Relaxed structures from a DFT study of atomic I adsorbed on Rh(111) precovered with 5.0 I per nm²

They can include metastable forms and reference structures, such as a clean host or a free molecule. Learned potentials proposed many of the starting structures, and made any amorphous part.

A slab (I6Rh64), relaxed in rev-vdW-DF2 with the first 32 atoms held:
70
Lattice="10.7803 0 0 -5.3901 9.336 0 0 0 22.5" pbc="T T F"
Rh 0 1.556 6
Rh 2.695 1.556 6
Rh 5.39 1.556 6
Rh 8.085 1.556 6
Rh -1.347 3.89 6
Rh 1.347 3.89 6
Rh 4.043 3.89 6
Rh 6.738 3.89 6
Rh -2.695 6.224 6
Rh 0 6.224 6
Rh 2.695 6.224 6
Rh 5.39 6.224 6
Rh -4.043 8.558 6
Rh -1.348 8.558 6
Rh 1.348 8.558 6
Rh 4.043 8.558 6
Rh 1.347 0.778 8.2
Rh 4.043 0.778 8.2
Rh 6.738 0.778 8.2
Rh 9.433 0.778 8.2
Rh 0 3.112 8.2
Rh 2.695 3.112 8.2
Rh 5.39 3.112 8.2
Rh 8.085 3.112 8.2
Rh -1.347 5.446 8.2
Rh 1.347 5.446 8.2
Rh 4.043 5.446 8.2
Rh 6.738 5.446 8.2
Rh -2.695 7.78 8.2
Rh 0 7.78 8.2
Rh 2.695 7.78 8.2
Rh 5.39 7.78 8.2
Rh 8.083 0.003 10.38
Rh 10.776 0.001 10.37
Rh -1.349 2.34 10.369
Rh 1.348 2.344 10.368
Rh 4.039 2.336 10.375
Rh 6.732 2.338 10.366
Rh -2.697 4.684 10.384
Rh -0.014 4.673 10.379
Rh 2.692 4.678 10.366
Rh 5.404 4.673 10.378
Rh -4.041 7.012 10.4
Rh -1.354 7.002 10.401
Rh 1.342 7.004 10.379
Rh 4.038 7.001 10.359
Rh -2.695 9.331 10.369
Rh -0.002 9.334 10.359
Rh 8.089 1.529 12.524
Rh -0.023 1.573 12.531
Rh 2.711 1.6 12.544
Rh 4.049 3.883 12.511
Rh 2.708 6.224 12.547
Rh 4.031 8.579 12.547
Rh 5.366 1.579 12.558
Rh -1.344 3.898 12.556
Rh 1.364 3.894 12.551
Rh 6.696 3.904 12.555
Rh -2.711 6.241 12.634
Rh -0.011 6.219 12.556
Rh 5.393 6.213 12.568
Rh -4.038 8.555 12.55
Rh -1.346 8.552 12.55
Rh 1.354 8.567 12.554
I 1.31 0.924 14.712
I 7.987 2.974 14.705
I 4.056 7.066 14.729
I 0.022 9.335 14.734
I 0.688 5.011 14.841
I -2.848 6.576 15.244

A slab (I6Rh64), relaxed in rev-vdW-DF2 with the first 32 atoms held:
70
Lattice="10.7803 0 0 -5.3901 9.336 0 0 0 22.5" pbc="T T F"
Rh 0 1.556 6
Rh 2.695 1.556 6
Rh 5.39 1.556 6
Rh 8.085 1.556 6
Rh -1.347 3.89 6
Rh 1.347 3.89 6
Rh 4.043 3.89 6
Rh 6.738 3.89 6
Rh -2.695 6.224 6
Rh 0 6.224 6
Rh 2.695 6.224 6
Rh 5.39 6.224 6
Rh -4.043 8.558 6
Rh -1.348 8.558 6
Rh 1.348 8.558 6
Rh 4.043 8.558 6
Rh 1.347 0.778 8.2
Rh 4.043 0.778 8.2
Rh 6.738 0.778 8.2
Rh 9.433 0.778 8.2
Rh 0 3.112 8.2
Rh 2.695 3.112 8.2
Rh 5.39 3.112 8.2
Rh 8.085 3.112 8.2
Rh -1.347 5.446 8.2
Rh 1.347 5.446 8.2
Rh 4.043 5.446 8.2
Rh 6.738 5.446 8.2
Rh -2.695 7.78 8.2
Rh 0 7.78 8.2
Rh 2.695 7.78 8.2
Rh 5.39 7.78 8.2
Rh 5.384 0.001 10.36
Rh 1.345 2.337 10.373
Rh 4.035 2.333 10.372
Rh 6.731 2.334 10.373
Rh 9.434 2.327 10.375
Rh -2.697 4.672 10.361
Rh -0.009 4.669 10.373
Rh 2.691 4.675 10.36
Rh 5.393 4.672 10.38
Rh -4.048 7.016 10.361
Rh -1.346 7.002 10.381
Rh 1.348 7.012 10.37
Rh 4.038 7.002 10.401
Rh -2.707 9.334 10.375
Rh 2.692 9.334 10.397
Rh 5.379 9.332 10.393
Rh 8.092 1.534 12.537
Rh -1.341 3.905 12.541
Rh 1.351 3.88 12.542
Rh 4.051 3.893 12.517
Rh 6.697 3.895 12.542
Rh -2.68 6.219 12.544
Rh -0.033 6.231 12.538
Rh 2.718 6.229 12.548
Rh -1.363 8.549 12.535
Rh -0.004 1.564 12.555
Rh 2.698 1.588 12.551
Rh 5.358 1.58 12.553
Rh 5.371 6.208 12.564
Rh -4.052 8.541 12.561
Rh 1.337 8.572 12.573
Rh 4.022 8.557 12.63
I 5.227 0.055 14.74
I 8.076 3.122 14.704
I 1.309 5.479 14.708
I 6.814 6.839 14.736
I 1.381 1.496 14.834
I 3.644 8.594 15.237

A slab (I6Rh64), relaxed in rev-vdW-DF2 with the first 32 atoms held:
70
Lattice="10.7803 0 0 -5.3901 9.336 0 0 0 22.5" pbc="T T F"
Rh 0 1.556 6
Rh 2.695 1.556 6
Rh 5.39 1.556 6
Rh 8.085 1.556 6
Rh -1.347 3.89 6
Rh 1.347 3.89 6
Rh 4.043 3.89 6
Rh 6.738 3.89 6
Rh -2.695 6.224 6
Rh 0 6.224 6
Rh 2.695 6.224 6
Rh 5.39 6.224 6
Rh -4.043 8.558 6
Rh -1.348 8.558 6
Rh 1.348 8.558 6
Rh 4.043 8.558 6
Rh 1.347 0.778 8.2
Rh 4.043 0.778 8.2
Rh 6.738 0.778 8.2
Rh 9.433 0.778 8.2
Rh 0 3.112 8.2
Rh 2.695 3.112 8.2
Rh 5.39 3.112 8.2
Rh 8.085 3.112 8.2
Rh -1.347 5.446 8.2
Rh 1.347 5.446 8.2
Rh 4.043 5.446 8.2
Rh 6.738 5.446 8.2
Rh -2.695 7.78 8.2
Rh 0 7.78 8.2
Rh 2.695 7.78 8.2
Rh 5.39 7.78 8.2
Rh 0.001 0.01 10.368
Rh 2.691 0.002 10.375
Rh 5.384 0.004 10.366
Rh 8.084 0.006 10.369
Rh 1.344 2.344 10.366
Rh 4.056 2.339 10.378
Rh 6.736 2.349 10.385
Rh 9.419 2.339 10.379
Rh -0.006 4.67 10.378
Rh 2.69 4.668 10.359
Rh 5.391 4.677 10.4
Rh 8.079 4.668 10.401
Rh -1.35 7 10.359
Rh 1.345 7.005 10.379
Rh 4.038 7.003 10.37
Rh 6.737 6.997 10.369
Rh 2.702 1.549 12.511
Rh 1.36 3.89 12.546
Rh 2.684 6.245 12.546
Rh 1.351 8.531 12.524
Rh -4.026 8.602 12.544
Rh 4.019 8.575 12.531
Rh 0.016 1.56 12.551
Rh 5.348 1.57 12.555
Rh 8.089 1.564 12.555
Rh -1.359 3.885 12.556
Rh 4.045 3.878 12.567
Rh 6.722 3.907 12.635
Rh -2.694 6.218 12.55
Rh 0.006 6.233 12.554
Rh 5.395 6.22 12.551
Rh -1.371 8.581 12.557
I 6.641 0.642 14.704
I 2.709 4.733 14.729
I -1.325 7.003 14.733
I 5.353 7.927 14.713
I -0.658 2.679 14.841
I 6.586 4.241 15.244

A slab (I6Rh64), relaxed in rev-vdW-DF2 with the first 32 atoms held:
70
Lattice="10.7803 0 0 -5.3901 9.336 0 0 0 22.5" pbc="T T F"
Rh 0 1.556 6
Rh 2.695 1.556 6
Rh 5.39 1.556 6
Rh 8.085 1.556 6
Rh -1.347 3.89 6
Rh 1.347 3.89 6
Rh 4.043 3.89 6
Rh 6.738 3.89 6
Rh -2.695 6.224 6
Rh 0 6.224 6
Rh 2.695 6.224 6
Rh 5.39 6.224 6
Rh -4.043 8.558 6
Rh -1.348 8.558 6
Rh 1.348 8.558 6
Rh 4.043 8.558 6
Rh 1.347 0.778 8.2
Rh 4.043 0.778 8.2
Rh 6.738 0.778 8.2
Rh 9.433 0.778 8.2
Rh 0 3.112 8.2
Rh 2.695 3.112 8.2
Rh 5.39 3.112 8.2
Rh 8.085 3.112 8.2
Rh -1.347 5.446 8.2
Rh 1.347 5.446 8.2
Rh 4.043 5.446 8.2
Rh 6.738 5.446 8.2
Rh -2.695 7.78 8.2
Rh 0 7.78 8.2
Rh 2.695 7.78 8.2
Rh 5.39 7.78 8.2
Rh 0.001 0.002 10.399
Rh 2.687 0.009 10.371
Rh 5.382 -0.001 10.381
Rh 8.082 0.012 10.362
Rh 1.345 2.335 10.393
Rh 4.04 2.332 10.361
Rh 6.743 2.333 10.375
Rh 9.434 2.327 10.395
Rh -0.008 4.659 10.374
Rh 2.696 4.667 10.37
Rh 5.388 4.667 10.377
Rh 8.081 4.67 10.373
Rh -4.047 7.01 10.358
Rh -1.346 7.001 10.37
Rh 1.341 7.006 10.365
Rh 4.035 7.004 10.378
Rh 5.396 1.546 12.542
Rh 1.331 3.867 12.537
Rh 6.724 3.923 12.544
Rh -2.707 6.215 12.537
Rh -0.016 6.239 12.542
Rh 2.728 6.226 12.543
Rh 5.369 6.231 12.518
Rh -1.324 8.566 12.538
Rh 1.321 8.552 12.536
Rh 8.085 1.539 12.562
Rh 0.014 1.553 12.627
Rh 2.692 1.57 12.566
Rh -1.355 3.9 12.558
Rh 4.063 3.911 12.559
Rh 4.051 8.54 12.568
Rh -4.078 8.565 12.551
I 4.197 2.384 14.744
I 1.335 5.458 14.704
I -2.677 7.811 14.706
I 2.606 9.167 14.735
I 8.036 3.834 14.832
I 0.372 1.604 15.238

A slab (I6Rh64), relaxed in rev-vdW-DF2 with the first 32 atoms held:
70
Lattice="10.7803 0 0 -5.3901 9.336 0 0 0 22.5" pbc="T T F"
Rh 0 1.556 6
Rh 2.695 1.556 6
Rh 5.39 1.556 6
Rh 8.085 1.556 6
Rh -1.347 3.89 6
Rh 1.347 3.89 6
Rh 4.043 3.89 6
Rh 6.738 3.89 6
Rh -2.695 6.224 6
Rh 0 6.224 6
Rh 2.695 6.224 6
Rh 5.39 6.224 6
Rh -4.043 8.558 6
Rh -1.348 8.558 6
Rh 1.348 8.558 6
Rh 4.043 8.558 6
Rh 1.347 0.778 8.2
Rh 4.043 0.778 8.2
Rh 6.738 0.778 8.2
Rh 9.433 0.778 8.2
Rh 0 3.112 8.2
Rh 2.695 3.112 8.2
Rh 5.39 3.112 8.2
Rh 8.085 3.112 8.2
Rh -1.347 5.446 8.2
Rh 1.347 5.446 8.2
Rh 4.043 5.446 8.2
Rh 6.738 5.446 8.2
Rh -2.695 7.78 8.2
Rh 0 7.78 8.2
Rh 2.695 7.78 8.2
Rh 5.39 7.78 8.2
Rh 2.691 0.001 10.379
Rh 5.388 0.005 10.359
Rh 10.774 0.003 10.366
Rh 1.348 2.337 10.359
Rh 4.038 2.338 10.378
Rh 6.727 2.332 10.366
Rh 9.429 2.336 10.375
Rh 0.004 4.671 10.369
Rh 2.692 4.674 10.402
Rh 5.379 4.678 10.379
Rh 8.077 4.662 10.368
Rh -1.351 7.006 10.37
Rh 1.34 6.996 10.4
Rh 4.028 6.996 10.385
Rh 6.732 7 10.369
Rh 2.698 9.322 10.378
Rh 5.396 1.545 12.546
Rh 8.094 1.553 12.511
Rh -1.378 3.854 12.544
Rh -2.722 6.235 12.531
Rh -4.018 8.568 12.524
Rh -1.372 8.558 12.548
Rh 2.69 1.546 12.553
Rh -0.032 1.565 12.557
Rh 1.354 3.892 12.551
Rh 4.041 3.902 12.556
Rh 6.742 3.874 12.551
Rh 0.006 6.222 12.55
Rh 2.672 6.23 12.636
Rh 5.385 6.217 12.555
Rh 1.358 8.562 12.566
Rh 4.009 8.588 12.555
I 1.359 2.313 14.733
I -1.492 5.406 14.713
I 5.459 7.932 14.704
I -0.047 9.29 14.729
I 5.438 3.893 14.841
I 2.32 6.173 15.246
